c-boron nitride, Be_B–V_N, ground-state configuration in each charge state; HSE06 (remark: not checked against measurements); ε(1+/0) − Ev 1.10 eV; pressure coefficient of ε(+1/0) − EV -19 meV/GPa; d[EC − ε(+1/0)]/dP 22 meV/GPa
platinum in place of an hafnium atom in amorphous Hf41Si11N48, avg. over sites; r2SCAN (remark: not checked against measurements; a learned potential made the glass); substitutional formation energy referenced to bulk Pt and bulk Hf 2.71 eV